Crystal, Space group, System, Method, Result
NbCr4Ga, F-43m, "Si substituting for Ga, 1 in 4", HSE06 hybrid DFT, D(E) averaged from about 0.4 eV below to about 0.4 eV above E_F 0.354 states/eV per atom
CoPt5Ni6, Immm, -, DFT (PBEsol), D(E) averaged from about 0.4 eV below to about 0.4 eV above E_F 1.415 states/eV per atom; spin polarization near E_F -41.34 %; shear modulus (VRH average) 103.3 GPa; Young's modulus (Voigt–Reuss–Hill average) 272.2 GPa; largest on-site spin moment 1.923 μ_B; isotropic Poisson ratio (VRH) 0.317
ZrTi3C2S2, P3m1, -, HISS, D(E) averaged from about 0.4 eV below to about 0.4 eV above E_F 0.224 states/eV per atom
Lu3NiGa2In2Ge, Amm2, -, BEEF-vdW, D(E) averaged from about 0.4 eV below to about 0.4 eV above E_F 0.400 states/eV per atom
C14 NbCo2, P63/mmc, -, BEEF-vdW, D(E) averaged from about 0.4 eV below to about 0.4 eV above E_F 1.588 states/eV per atom; spin polarization near E_F -12.83 %; largest on-site spin moment 1.130 μ_B
W2TiVO8, Imm2, "neutral O interstitial, 36-atom cell", r2SCAN+D3(BJ), D(E) averaged from about 0.4 eV below to about 0.4 eV above E_F 0.311 states/eV per atom; spin polarization near E_F 13.36 %; total spin moment m_s of the cell 6.607 μ_B; largest on-site spin moment 1.659 μ_B
Mg2RhIn3, Pmma, "neutral Mg interstitial (Mg_i), 24-atom simulation cell", DFT (PBEsol), D(E) averaged from about 0.4 eV below to about 0.4 eV above E_F 0.298 states/eV per atom
L12 Ni3Fe, -, "Ca substituting for Fe (Ca_Fe), 1-in-8 replacement", r2SCAN-L, D(E) averaged from about 0.4 eV below to about 0.4 eV above E_F 0.709 states/eV per atom; spin polarization near E_F -56.05 %; total spin moment m_s of the cell 35.23 μ_B; largest on-site spin moment 2.949 μ_B